First-principles data

Q: What does rev-vdW-DF2 give for Ni(iPr-amd)2 adsorbed on Al/Ni-terminated NiAl(110) precovered with 0.6 iPr-amd per nm² (1.64 nm² cell, iPr-amd: N,N'-diisopropylacetamidinate) (remark: the layer rearranges into a higher form than its reference, and a lower one may exist)?
A: The shortest bond from adsorbate Ni to surface Ni is 2.32 Å, the shortest bond from adsorbate Ni to surface Al is 2.61 Å, the shortest bond from adsorbate N to surface Al is 1.97 Å and the longest Ni-N bond length within the adsorbate is 2.20 Å.